DFT results

| compound | system | theory | result |
|---|---|---|---|
| gas-phase reaction Ta(iPr)F4 → TaHF4 + propene | - | PBE0-D3(BJ) | magnitude of the imaginary frequency at the transition state 458 cm^-1; breaking C-H bond length in the transition state 1.629 angstrom; breaking Ta-C bond length in the transition state 2.441 angstrom; d(Ta-H) of the forming bond in the transition state 1.807 angstrom |
| the gas-phase reaction Al(vinyl)Cl2 → AlHCl2 + C2H2 | - | PBE0-D3(BJ) | magnitude of the imaginary frequency at the transition state 683 cm^-1; breaking C-H bond length in the transition state 1.847 angstrom; breaking Al-C bond length in the transition state 2.084 angstrom; d(Al-H) of the forming bond in the transition state 1.627 angstrom |
| gas-phase reaction InH2(NHtBu) → InH + tBuNH2 | - | PBE0-D3(BJ) | magnitude of the imaginary frequency at the transition state 1267 cm^-1; breaking In-H bond length in the transition state 1.791 angstrom; breaking In-N bond length in the transition state 2.204 angstrom; d(N-H) of the forming bond in the transition state 1.637 angstrom |
| gas-phase reaction Si(nPr)Cl3 + H2O → Si(nPr)Cl2(OH) + HCl | - | PBE0-D3(BJ) | magnitude of the imaginary frequency at the transition state 213 cm^-1; breaking O-H bond length in the transition state 1.047 angstrom; breaking Si-Cl bond length in the transition state 2.567 angstrom; d(Cl-H) of the forming bond in the transition state 1.778 angstrom; d(Si-O) of the forming bond in the transition state 1.791 angstrom |
| the gas-phase reaction CH2CHOH → CH2CO + H2 | - | PBE0-D3(BJ) | absolute value of the TS imaginary frequency 1965 cm^-1; C-H bond length in the transition state (breaking bond) 1.34 angstrom; O-H bond length in the transition state (breaking bond) 1.397 angstrom; H–H separation in the transition state for the incipient bond 0.978 angstrom |
| the gas-phase reaction As(NiPr2)3 → As(NHiPr)(NiPr2)2 + propene | - | PBE0-D3(BJ) | magnitude of the imaginary frequency at the transition state 956 cm^-1; breaking C-H bond length in the transition state 1.699 angstrom; breaking N-C bond length in the transition state 1.573 angstrom; d(N-H) of the forming bond in the transition state 1.133 angstrom |
| the gas-phase reaction Bi(NEt2)3 → Bi(NHEt)(NEt2)2 + C2H4 | - | PBE0-D3(BJ) | magnitude of the imaginary frequency at the transition state 1111 cm^-1; breaking C-H bond length in the transition state 1.683 angstrom; breaking N-C bond length in the transition state 1.535 angstrom; d(N-H) of the forming bond in the transition state 1.158 angstrom |
| gas-phase reaction HfCl3(OEt) → HfCl3(OH) + C2H4 | - | PBE0-D3(BJ) | magnitude of the imaginary frequency at the transition state 1461 cm^-1; breaking C-H bond length in the transition state 1.262 angstrom; breaking O-C bond length in the transition state 2.111 angstrom; d(O-H) of the forming bond in the transition state 1.469 angstrom |
| gas-phase reaction BMe2(NEt2) → BHMe2 + EtN=CHMe | - | PBE0-D3(BJ) | magnitude of the imaginary frequency at the transition state 273 cm^-1; breaking C-H bond length in the transition state 2.034 angstrom; breaking B-N bond length in the transition state 1.864 angstrom; d(B-H) of the forming bond in the transition state 1.236 angstrom |
| the gas-phase reaction TaBr5 + SiH4 → TaHBr4 + SiH3Br | - | PBE0-D3(BJ) | magnitude of the imaginary frequency at the transition state 239 cm^-1; breaking Si-H bond length in the transition state 1.711 angstrom; breaking Ta-Br bond length in the transition state 2.703 angstrom; d(Ta-H) of the forming bond in the transition state 1.836 angstrom; d(Br-Si) of the forming bond in the transition state 2.517 angstrom |
| gas-phase reaction Al(CH2CHCH2)Cl2 → Al(CH2CHCH)Cl + HCl | - | PBE0-D3(BJ) | absolute value of the TS imaginary frequency 266 cm^-1; C-H bond length in the transition state (breaking bond) 1.825 angstrom; Al-Cl bond length in the transition state (breaking bond) 2.535 angstrom; Cl–H distance in the transition state, forming bond 1.372 angstrom |
| gas-phase reaction Al(N(CH3)2)2Cp → Al(CH3NCH2)Cp + HN(CH3)2 | - | PBE0-D3(BJ) | absolute value of the TS imaginary frequency 1263 cm^-1; C-H bond length in the transition state (breaking bond) 1.555 angstrom; Al-N bond length in the transition state (breaking bond) 1.943 angstrom; N–H distance in the transition state, forming bond 1.232 angstrom |
| gas-phase reaction TaCl4(NEt2) → TaHCl4 + EtN=CHMe | - | PBE0-D3(BJ) | magnitude of the imaginary frequency at the transition state 331 cm^-1; breaking C-H bond length in the transition state 1.954 angstrom; breaking Ta-N bond length in the transition state 2.269 angstrom; d(Ta-H) of the forming bond in the transition state 1.796 angstrom |
| gas-phase reaction ZnHF → Zn + HF | - | PBE0-D3(BJ) | magnitude of the imaginary frequency at the transition state 1144 cm^-1; breaking Zn-H bond length in the transition state 1.585 angstrom; breaking Zn-F bond length in the transition state 1.935 angstrom; d(F-H) of the forming bond in the transition state 1.590 angstrom |
| the gas-phase reaction Si(nPr)Cl3 + HF → SiFCl3 + C3H8 | - | PBE0-D3(BJ) | magnitude of the imaginary frequency at the transition state 927 cm^-1; breaking F-H bond length in the transition state 1.229 angstrom; breaking Si-C bond length in the transition state 2.085 angstrom; d(C-H) of the forming bond in the transition state 1.307 angstrom; d(Si-F) of the forming bond in the transition state 1.869 angstrom |
| gas-phase reaction SnMe4 + NH3 → SnMe3(NH2) + CH4 | - | PBE0-D3(BJ) | magnitude of the imaginary frequency at the transition state 1068 cm^-1; breaking N-H bond length in the transition state 1.173 angstrom; breaking Sn-C bond length in the transition state 2.701 angstrom; d(C-H) of the forming bond in the transition state 1.571 angstrom; d(Sn-N) of the forming bond in the transition state 2.209 angstrom |
| the gas-phase reaction SiH3CH2CHCH2 → CH3CHCH2 + SiH2 | - | PBE0-D3(BJ) | absolute value of the TS imaginary frequency 1113 cm^-1; Si-H bond length in the transition state (breaking bond) 1.51 angstrom; Si-C bond length in the transition state (breaking bond) 2.325 angstrom; C–H distance in the transition state, forming bond 1.572 angstrom |
| gas-phase reaction Ca(Me-amd)2 + H2O → Ca(OH)(Me-amd) + HMe-amd | Me-amd: N,N'-dimethylacetamidinato | PBE0-D3(BJ) | magnitude of the imaginary frequency at the transition state 491 cm^-1; breaking O-H bond length in the transition state 1.155 angstrom; breaking Ca-N bond length in the transition state 2.762 angstrom; d(N-H) of the forming bond in the transition state 1.339 angstrom; d(Ca-O) of the forming bond in the transition state 2.252 angstrom |
| gas-phase reaction Mo(NtBu)2(OiPr)2 → Mo(NtBu)2H(OiPr) + Me2CO | - | PBE0-D3(BJ) | magnitude of the imaginary frequency at the transition state 157 cm^-1; breaking C-H bond length in the transition state 1.962 angstrom; breaking Mo-O bond length in the transition state 2.311 angstrom; d(Mo-H) of the forming bond in the transition state 1.765 angstrom |
| gas-phase reaction Ti(N(CH3)2)4 → TiH(N(CH3)2)3 + CH3NCH2 | - | PBE0-D3(BJ) | absolute value of the TS imaginary frequency 85 cm^-1; C-H bond length in the transition state (breaking bond) 2.106 angstrom; Ti-N bond length in the transition state (breaking bond) 2.59 angstrom; Ti–H distance in the transition state, forming bond 1.776 angstrom |
| gas-phase reaction PCl3 + HF → PFCl2 + HCl | - | PBE0-D3(BJ) | magnitude of the imaginary frequency at the transition state 223 cm^-1; breaking F-H bond length in the transition state 0.984 angstrom; breaking P-Cl bond length in the transition state 2.452 angstrom; d(Cl-H) of the forming bond in the transition state 1.810 angstrom; d(P-F) of the forming bond in the transition state 2.200 angstrom |
| gas-phase reaction SeH(OMe) → Se + MeOH | - | PBE0-D3(BJ) | magnitude of the imaginary frequency at the transition state 1509 cm^-1; breaking Se-H bond length in the transition state 1.592 angstrom; breaking Se-O bond length in the transition state 1.980 angstrom; d(O-H) of the forming bond in the transition state 1.302 angstrom |
| gas-phase reaction Hf(NHiPr)(NMe2)3 → HfH(NMe2)3 + HN=CMe2 | - | PBE0-D3(BJ) | magnitude of the imaginary frequency at the transition state 154 cm^-1; breaking C-H bond length in the transition state 2.078 angstrom; breaking Hf-N bond length in the transition state 2.321 angstrom; d(Hf-H) of the forming bond in the transition state 1.937 angstrom |
| gas-phase reaction LiCp + H2O → Li(OH) + CpH | - | PBE0-D3(BJ) | magnitude of the imaginary frequency at the transition state 436 cm^-1; breaking O-H bond length in the transition state 1.530 angstrom; breaking Li-C bond length in the transition state 2.465 angstrom; d(C-H) of the forming bond in the transition state 1.225 angstrom; d(Li-O) of the forming bond in the transition state 1.698 angstrom |
| gas-phase reaction InMe2(NHMe) → InHMe2 + HN=CH2 | - | PBE0-D3(BJ) | magnitude of the imaginary frequency at the transition state 634 cm^-1; breaking C-H bond length in the transition state 1.743 angstrom; breaking In-N bond length in the transition state 2.328 angstrom; d(In-H) of the forming bond in the transition state 1.893 angstrom |
| the gas-phase reaction BEt3 + H2O → BEt2(OH) + C2H6 | - | PBE0-D3(BJ) | magnitude of the imaginary frequency at the transition state 1308 cm^-1; breaking O-H bond length in the transition state 1.223 angstrom; breaking B-C bond length in the transition state 1.800 angstrom; d(C-H) of the forming bond in the transition state 1.395 angstrom; d(B-O) of the forming bond in the transition state 1.616 angstrom |
| gas-phase reaction Ga(iPr)3 → GaH(iPr)2 + propene | - | PBE0-D3(BJ) | magnitude of the imaginary frequency at the transition state 779 cm^-1; breaking C-H bond length in the transition state 1.675 angstrom; breaking Ga-C bond length in the transition state 2.169 angstrom; d(Ga-H) of the forming bond in the transition state 1.679 angstrom |
| gas-phase reaction TaO(OiPr)3 → TaO(OH)(OiPr)2 + propene | - | PBE0-D3(BJ) | magnitude of the imaginary frequency at the transition state 1262 cm^-1; breaking C-H bond length in the transition state 1.226 angstrom; breaking O-C bond length in the transition state 2.274 angstrom; d(O-H) of the forming bond in the transition state 1.497 angstrom |
| the gas-phase reaction TiCl3(OMe) → TiHCl3 + HCHO | - | PBE0-D3(BJ) | magnitude of the imaginary frequency at the transition state 320 cm^-1; breaking C-H bond length in the transition state 2.241 angstrom; breaking Ti-O bond length in the transition state 2.200 angstrom; d(Ti-H) of the forming bond in the transition state 1.697 angstrom |
| gas-phase reaction CH2CHCHCCCH2 → CH2CHCCCCH + H2 | - | PBE0-D3(BJ) | absolute value of the TS imaginary frequency 1213 cm^-1; shortest C-H distance in the transition state (breaking bond) 1.563 Å; longest C-H distance in the transition state (breaking bond) 1.575 Å; H–H separation in the transition state for the incipient bond 0.954 angstrom |
| the gas-phase reaction Mo(NMe2)6 + H2O → Mo(NMe2)5(OH) + HNMe2 | - | PBE0-D3(BJ) | magnitude of the imaginary frequency at the transition state 263 cm^-1; breaking O-H bond length in the transition state 1.280 angstrom; breaking Mo-N bond length in the transition state 2.392 angstrom; d(N-H) of the forming bond in the transition state 1.150 angstrom; d(Mo-O) of the forming bond in the transition state 2.572 angstrom |
| gas-phase reaction Si(NHiPr)(NMe2)3 → SiH(NMe2)3 + HN=CMe2 | - | PBE0-D3(BJ) | magnitude of the imaginary frequency at the transition state 465 cm^-1; breaking C-H bond length in the transition state 1.946 angstrom; breaking Si-N bond length in the transition state 1.939 angstrom; d(Si-H) of the forming bond in the transition state 1.638 angstrom |